{"formula": "MgZn₅O₆", "sg": "P31m", "xc": "PBEsol", "E_form [eV per atom]": -1.67}
{"formula": "CaLaAuGa", "sg": "F-43m", "xc": "r²SCAN", "frequency of the lowest Γ-point optical mode (negative values denote imaginary frequencies) [1/cm]": 58.45}
{"formula": "MgY₂ScAs", "sg": "P4/mmm", "xc": "LDA", "frequency of the lowest Γ-point optical mode (negative values denote imaginary frequencies) [1/cm]": 67.59}
{"formula": "CuGePSe", "sg": "R3m", "xc": "PBEsol", "average volume per atom [Å3/atom]": 20.1}